With r2SCAN+SOC, we obtain for rhombohedral ordered Ba0.8Ca0.2Te (space group R-3m, No. 166) (remark: doubtful: it includes the strain energy of another functional's geometry) an E_form of -2.06 eV per atom.